Computed values

According to r2SCAN+rVV10, C₁₈H₁₅Cl₆NO₅ (P1) has a shear modulus G of 5.9 GPa, a Young's modulus of elasticity of 15.2 GPa, a Poisson's ratio of 0.30, a volumetric mass density of 1.76 g/cm³, a bulk modulus of 12.4 GPa and a universal anisotropy index (5G_V/G_R + K_V/K_R − 6) of 3.1.
At the r2SCAN+rVV10 level, C₁₂H₁₇ClN₄O (P1̄) shows a valence-band separation E_v1 − E_v2 of 0.04 eV.
At the r²SCAN level, CaCoP (P4/nmm) shows a mean combined spin moment of each Co atom and the polarization it induces of 0.51 Bohr magnetons.
According to HSE, Mg2 Si1 Te4 (I4̄2m) has a calculated minimum direct band gap of 2.69 eV, a calculated energy gap including spin-orbit interaction of 2.16 eV and a calculated direct band gap with SOC of 2.64 eV.